{"compound": "InAlO3", "space_group": "#194", "system": "at p = 1.5 GPa", "method": "PBE+D3", "computed lowest direct bandgap [eV]": 2.466}
{"compound": "LuTaPtZn", "space_group": "#99", "method": "PW91", "DOS within ~0.2 eV of EF [states/eV per atom]": 0.697, "average electron speed at the Fermi level [10⁵ m/s]": 3.682}
{"compound": "tetragonal perovskite barium titanium oxide", "system": "uniaxially strained by +1.2% along [110]", "method": "SevenNet-l3i5 (machine-learned potential)", "energy relative to the unstrained structure [meV per atom]": 1.321, "longitudinal stress in uniaxial tension (+) or compression (−) [GPa]": 2.628}
{"compound": "Ru4Pb3Si", "space_group": "#146", "system": "with the lattice vectors of Ru4Ge3Si", "method": "r2SCAN", "average nearest-neighbor distance [angstrom]": 2.441, "average of the 13 shortest interatomic distances from the Pb site [angstrom]": 2.780}
{"compound": "ordered W0.5Mo0.5Se2", "system": "2D form, with the lattice vectors of WMoS4", "method": "PBE0@PBE", "computed bandgap energy [eV]": 2.56}
{"compound": "AlIn2Ga3N6", "space_group": "#8", "system": "+1.5% axial strain along [100] at fixed cross-section", "method": "GLLB-SC", "effective mass of electrons [m₀]": 0.15}
{"compound": "CrVO4-type iron(III) phosphate", "system": "AFM stacking of FM (001) layers", "measured": "FePO4 (ε, Cmcm): density = 3.86 g/cm³ (average of three determinations, metastable high-pressure phase, crystal structure)", "method": "r2SCAN", "calculated density [g/cm^3]": 3.881, "average nearest-neighbor distance [angstrom]": 1.596}
{"compound": "TmNi2Si2", "space_group": "#139", "method": "PBE", "total magnetic moment per atom [μB per atom]": 0.28}